When 3-fold coordinated VO with neighboring Ti and Sr in HfO2 for Δμ(O) = −4.5 eV is calculated with HSE06, the effective correlation energy U is 1.15 eV and the BE is 2.80 eV.